Simulation summary

IrCo3Si8 (space group Cmmm) by r2SCAN -> V/N 13.2 A^3/atom
Ta3NbW2Pt2 (space group Pmm2) by HSE12s -> V/N 16.7 A^3/atom
Ba3ZrTi2O9 (space group Amm2), +0.5% biaxial strain in the (001) plane by PET-OMat-S+D3(BJ) (machine-learned potential) -> V/N 13.7 A^3/atom
Pb4STe3 (space group P4/mmm), +1% uniaxial strain along [001] by r2SCAN -> V/N 33.3 A^3/atom
WSTe (space group F-43m) by PBEsol -> V/N 21.8 A^3/atom
Ti5WMn4 (space group P4/mmm) by MACE-MPA-0 (machine-learned potential) -> V/N 13.8 A^3/atom
Cu2HgHfS3Se (space group Cm) by PBEsol -> V/N 21.3 A^3/atom
TiCo7 (space group Fm-3m) by r2SCAN (remark: doubtful) -> V/N 11.3 A^3/atom